Simulation summary

Rb2AlH5 in #123, on the lattice of Cs2AlH5; HSE12; theoretical smallest direct gap: 3.746 eV
SiC2N4 in #224; HSE06 hybrid DFT; theoretical smallest direct gap: 5.586 eV
Au2ZnGeTe4 in #121; DFT (PBEsol); elastic constant C33: 66.62 GPa; elastic constant C44: 24.55 GPa; Poisson's ratio (Hill average): 0.365; longitudinal speed of sound in a polycrystal: 3.208 km/s; transverse speed of sound in a polycrystal: 1.478 km/s; elastic Debye temperature: 160.4 K
C11b MoGe2, +1.6% uniaxial strain along [001], other dimensions held; DFT (PBEsol); density of states within about 0.2 eV of the Fermi level: 0.275 states/eV per atom; mean Fermi velocity: 3.926 10⁵ m/s; energy relative to the unstrained cell: 4.006 meV/atom; uniaxial stress, positive in tension: 5.283 GPa